Computed values

F adsorbed on clean Ru(0001), coverage 7.9 nm⁻² (0.76 nm² cell) was studied in r²SCAN+rVV10 (remark: from a provisional projection), where its bond-averaged F–Ru ICOHP for added F with 3-fold Ru coordination in an fcc hollow equals -1.44 eV and its average F-Ru bond order (ICOBI) for added F at an fcc hollow site bonded to 3 Ru equals 0.17.